compound; system; functional; result
intermediate of the Al(OH)2(H2O)-NHAl(OH)2(H2O) + HBr reaction (AlN cluster model, Al–N cleavage, in water); "3 further explicit waters, etchant at 1 mol/L, its parts already together, a path on which the metal first binds the new group; at this point: with the bond whole and a new group other than water on the metal"; B3LYP-D4/C-PCM; "r(Al–N_leaving) 1.987 Å; d(Al–Br) of the new bond 2.618 Å; bond angle between the newly attached and departing groups 89 degrees"
second saddle point along the reaction path for Al–N bond rupture by HCl in water-solvated Al(OH)2(H2O)-NH2 (cluster model for AlN); "3 further explicit waters, etchant at 1 mol/L, its parts already together, a path on which the metal first binds the new group; at this point: Al-N breaks"; B3LYP-D4/C-PCM; "r(Al–N_leaving) 3.049 Å; unsigned wavenumber of the imaginary mode 151 cm-1"
the first transition state in the aqueous cleavage of the Al-N bond of AlCl2(H2O)-NHAl(OH)2(H2O) (a cluster model of AlN) by H2O2 (keeping its O-O bond); "3 further explicit waters, etchant at 1 mol/L, a path on which the metal first binds the new group; at this point: Al-O forms and H transfer"; B3LYP-D4/C-PCM; "r(Al–N_leaving) 1.905 Å; unsigned wavenumber of the imaginary mode 414 cm-1; d(Al–O) of the forming bond 2.069 Å; entering group–reaction centre–leaving group angle 84 degrees"